PBE predicts that orthorhombic AlZrB4 [Pmmm] has a density of states within about 0.4 eV of the Fermi level of 0.169 states/eV per atom.